the gas-phase addition Nb((CH3)3CN)(N(CH3)2)3 + H2O → Nb((CH3)3CNH)(N(CH3)2)3(OH) was studied in PW6B95-D3(BJ)//ωB97X-D3(BJ) (remark: not checked against measurements), where its reaction enthalpy at 298 K equals -52.9 kJ/mol.
the amorphous Al2O3/bixbyite In2O3(001) interface with one nearby In atom replaced by W (in bixbyite In2O3, 0.9 Å from interface 1) was studied in HISS (remark: one site in one model; shallow levels aren't counted), where its stable charge with the Fermi level at the VBM of bixbyite In2O3 equals 3 e and its stable charge with the Fermi level at the CBM of bixbyite In2O3 equals 2 e.
Within LDA, anatase TiO2:Ce (1 Ce_Ti per 8 f.u.) (stress-free, space group Cmm2, the ideal anatase cell's axes a ≤ b, single domain at 0 K and fixed strain) (remark: the same calculation in r2SCAN+rVV10 missed its lab check; functionals give different space groups; the cell is polar, so this may be a frozen ferroelectric's response) is found to have a permittivity between fields of ±1 MV/cm (along a) of 73.5, a polarization induced by 1 MV/cm (along a) of 6.42 μC/cm² and an energy density stored at 1 MV/cm (along a) of 2.88 J/cm³.
Within RPBE//rev-vdW-DF2, the dissociation of adsorbed CCCCC into adsorbed CCC and C2 on the Si-terminated CoSi2(111) surface (remark: not checked against measurements; the surface itself rearranges) is found to have a reaction energy (each species adsorbed separately) of 0.85 eV.
Within r²SCAN+rVV10 with HSE06 band edges, S on O's site in alpha-SnO (P4/nmm) (with the pure elements as reservoirs) (remark: an unsure finite-size correction; not checked against measurements) is found to have a formation energy with Fermi level in mid gap of 3.42 eV and a most stable charge with Fermi level in mid gap of 0.00 e.
Within PBEsol, La,Ge-codoped polar orthorhombic (Pca2_1) ZrO2 with La on 6.25% and Ge on 3.12% of the cation sites and compensating vacancies on 1.56% of the O sites (0 GPa, Zr29La2GeO63 quasirandom supercell, single configuration, single domain, 1-axis on the long axis, 3-axis on the polarization vector as defined from cubic fluorite) (remark: not checked against measurements) is found to have a piezoelectric constant d33,f of a clamped film (along c) of -3.02 pm/V.
A nearest-neighbor Al_Si–O_i pair in 4H-SiC (4H polytype, charge 0, spin 1/2, on the quasi-cubic site of Si, about Cs symmetry, nucleus: Si with 4 C at 1.87 to 1.89 Å, 4.48 Å from the atom with the most spin, mean of 2 alike) was studied in HSE06, where its net spin on the atom (in its Voronoi cell) equals 0.007 electrons, its net s spin on the atom (in its PAW sphere) equals 0.001 electrons, its net p spin on the atom (in its PAW sphere) equals 0.004 electrons and its net d spin on the atom (in its PAW sphere) equals 0.001 electrons.
Within r²SCAN with a full core hole, an O atom (neighbours Zn at 1.92 Å (which has 4 O), In at 2.15 Å (6 O), In at 2.18 Å (6 O), In at 2.26 Å (6 O)) in a-In-Zn-O (cation ratio In:Zn = 1:1) (sample 4, generated by quenching, no defect introduced, smeared by 1 eV, energy axis anchored to the peak position measured for ZnO) (remark: not checked against measurements; a learned potential made the glass) is found to have a peak cross-section of the O K-edge absorption (1st of 3 peaks) of 1.01 Mb, a peak cross-section of the O K-edge absorption (2nd of 3 peaks) of 0.66 Mb and a peak cross-section of the O K-edge absorption (3rd of 3 peaks) of 0.39 Mb.